Compound  Symmetry  System  Functional  Result
PrRu3B2  P6/mmm  -1% biaxial strain in the (0001) plane  DFT (PBEsol)  net magnetic moment μ 0.02 μB per atom
Co3NiSi4  R3  +2.4% [0001] uniaxial strain  PET-MAD-S 1.6 (machine-learned potential)  volume 10.7 Å³/atom